Calculated properties

[r2SCAN+rVV10] amorphous SiO2 surface bearing 4.1 OH groups per nm², reaction O-H* + MoCl5 → O-MoCl4* + HCl at a full inhibitor layer of butanoic acid (bound by nPrCOOH + OH* → C4H7O2* + H2O; 3.4 per nm²), 1.45 nm² cell (remark: an unconfirmed saddle; one patch of a glass that a learned potential made; the slab has a lower form): H–Cl distance between the reacting atoms in the transition state = 1.46 Å, Mo–O distance between the reacting atoms in the transition state = 2.06 Å, O–H distance between the reacting atoms in the transition state = 1.32 Å, Mo–Cl distance between the reacting atoms in the transition state = 2.69 Å